Calculated properties

Within N12, tetragonal PdCuIn4 (P4/mmm, no. 123) is found to have an enthalpy of formation of -0.16 eV atom⁻¹.
tetragonal Fe2CoGe (P4/mmm, no. 123) was studied in DFT (PBEsol), where its enthalpy of formation equals -0.14 eV atom⁻¹.
Within DFT (PBEsol), MgBiS2I (C2/m) is found to have an enthalpy of formation of -0.89 eV atom⁻¹.
orthorhombic NbWPd2 (Pmmm, no. 47) was studied in RPA@r²SCAN, where its enthalpy of formation equals -0.12 eV atom⁻¹.
tetragonal Au2In (I4/mcm, no. 140) was studied in WC (remark: doubtful: it includes the strain energy of another functional's geometry), where its enthalpy of formation equals -0.06 eV atom⁻¹.
Within TM, TiCrSe2 (P-31m) (remark: doubtful) is found to have an enthalpy of formation of -0.73 eV atom⁻¹.
orthorhombic Zr2GaP (Cmcm, no. 63) was studied in rev-vdW-DF2 (remark: doubtful: it includes the strain energy of another functional's geometry), where its enthalpy of formation equals -1.06 eV atom⁻¹.
trigonal Ir2Si3 (P-3m1, no. 164) was studied in revTPSS, where its enthalpy of formation equals -0.50 eV atom⁻¹.
Within SevenNet-l3i5 (machine-learned potential), monoclinic BaSr3Cu4Sb4 (C2/m, no. 12) is found to have an enthalpy of formation of -0.71 eV atom⁻¹.
InGa2BP3Sb (Amm2) was studied in hybrid DFT (HSE06), where its enthalpy of formation equals -0.22 eV atom⁻¹.
cubic La6Al2CO (Fm-3m, no. 225) was studied in AM05 (remark: doubtful: it includes the strain energy of another functional's geometry), where its enthalpy of formation equals -0.80 eV atom⁻¹.
InGa5BSb7 (R3m) was studied in rev-vdW-DF2 (remark: doubtful: it includes the strain energy of another functional's geometry), where its enthalpy of formation equals 0.05 eV atom⁻¹.
Within hybrid DFT (HSE06), NaAg2YCl6 (R-3) is found to have an enthalpy of formation of -1.64 eV atom⁻¹.
Within DFT (PBEsol), tetragonal LaSnC (P4/nmm, no. 129) is found to have an enthalpy of formation of 0.32 eV atom⁻¹.
Within DFT (LDA), Ba2Cd2As2O (I4/mmm) (remark: doubtful: it includes the strain energy of another functional's geometry) is found to have an enthalpy of formation of -1.05 eV atom⁻¹.
Within r²SCAN+D3(BJ), rhombohedral ZnSiSe3 (R-3, no. 148) is found to have an enthalpy of formation of -0.45 eV atom⁻¹.
Within AM05, cubic Cs2SiH6 (Fm-3m, no. 225) is found to have an enthalpy of formation of -0.33 eV atom⁻¹.
trigonal BaNbBiO6 (P312, no. 149) was studied in DFT (PBEsol), where its enthalpy of formation equals -2.13 eV atom⁻¹.
monoclinic Zn5NiV4O16 (C2/m, no. 12) was studied in hybrid DFT (HSE06), where its enthalpy of formation equals -2.02 eV atom⁻¹.
Within WC, MgZrNi2 (Amm2) (remark: doubtful: it includes the strain energy of another functional's geometry) is found to have an enthalpy of formation of -0.25 eV atom⁻¹.
Ca3Sn2PbS6 (C2/m) was studied in SCAN (remark: doubtful: it includes the strain energy of another functional's geometry), where its enthalpy of formation equals -1.45 eV atom⁻¹.
tetragonal La4Cu4O4SSe3 (P4mm, no. 99) was studied in DFT (r2SCAN), where its enthalpy of formation equals -2.24 eV atom⁻¹.
trigonal BaTiV2O8 (P-3m1, no. 164) was studied in DFT (r2SCAN), where its enthalpy of formation equals -2.98 eV atom⁻¹.
rhombohedral Sr2PtRh3 (R-3m, no. 166) was studied in hybrid DFT (HSE06), where its enthalpy of formation equals -0.50 eV atom⁻¹.
trigonal LaAgCdP2 (P3m1, no. 156) was studied in RPA@r²SCAN, where its enthalpy of formation equals -0.75 eV atom⁻¹.
rhombohedral Nb3WO6 (R3, no. 146) was studied in r²SCAN+D3(BJ)-ATM, where its enthalpy of formation equals -2.19 eV atom⁻¹.
Within DFT (PBEsol), rhombohedral InAl5N4As2 (R3, no. 146) is found to have an enthalpy of formation of -0.68 eV atom⁻¹.
tetragonal Ba2TiTaO6 (P4/mmm, no. 123) was studied in r²SCAN+D3(BJ), where its enthalpy of formation equals -3.37 eV atom⁻¹.
Na2TlPSe4 (I-42m) was studied in DFT (r2SCAN), where its enthalpy of formation equals -0.72 eV atom⁻¹.
Within hybrid DFT (HSE06), Sc6LiCd2Ga3 (Immm) is found to have an enthalpy of formation of -0.46 eV atom⁻¹.
Within PET-OMAD-S (machine-learned potential), trigonal TaWSi2C4 (P3m1, no. 156) is found to have an enthalpy of formation of 0.11 eV atom⁻¹.
rhombohedral CsCP (R3m, no. 160) was studied in LAK, where its enthalpy of formation equals 0.35 eV atom⁻¹.